Calculated properties

Ga₃PSb₂ in Imm2, (010)-plane biaxial strain: -1.2%
functional: r2SCAN meta-GGA
longest Ga–neighbour distance in the first coordination sphere: 2.647 Å
εzz (z normal to the (010) plane): 0.650 %

GaAlAsP in Cm, +3% uniaxial strain parallel to [100]
functional: r2SCAN meta-GGA
longest Ga–neighbour distance in the first coordination sphere: 2.464 Å
average strain perpendicular to the loading direction: -0.663 %